{"compound": "iridium", "space_group": "Fm-3m, no. 225", "system": "ruthenium substitutional, supercell with 108 lattice sites", "method": "r²SCAN", "local magnetic moment on Ru [Bohr magnetons]": 0.00}
{"compound": "rhodium", "space_group": "Fm-3m, no. 225", "system": "solute element Ru at the (111)-oriented free surface, Ru adatom attached to the close-packed B-type step (triangular microfacet) of unreconstructed vicinal (332), terrace width 12.3 Å, one Ru per 8.0 Å of step", "method": "LDA on rescaled PBEsol geometries", "local magnetic moment on Ru [Bohr magnetons]": 0.0}
{"compound": "palladium silicide", "space_group": "P-62m, no. 189", "system": "substitutional ruthenium impurity at the silicon site, energetically preferred site among the inequivalent ones", "method": "PBEsol on r²SCAN geometries", "local magnetic moment on Ru [Bohr magnetons]": 0}